Calculated properties

With DFT (r2SCAN), we obtain for FeIr (P4/nmm) a volume of 13 Å³/atom.
With DFT (r2SCAN), we obtain for Mn<sub>3</sub>GaH (P4mm) a volume of 11 Å³/atom.
With DFT (r2SCAN), we obtain for MgCoGe (Pnma) a volume of 15 Å³/atom.
With DFT (r2SCAN), we obtain for Sm<sub>4</sub>EuNi<sub>3</sub>C (P2<sub>1</sub>/m) a volume of 23 Å³/atom.
With r²SCAN+rVV10, we obtain for Mo<sub>3</sub>Bi (Pmma) a volume of 20 Å³/atom.
Calculations on Ag<sub>4</sub>NiTe<sub>4</sub> (P2<sub>1</sub>/c) with r²SCAN+rVV10 yield a volume of 23 Å³/atom.
With DFT (r2SCAN), we obtain for Cu<sub>25</sub>Al<sub>7</sub> (Fm-3m) a volume of 12 Å³/atom.
Calculations on NiScSe (P3) with r²SCAN+rVV10 yield a volume of 18 Å³/atom.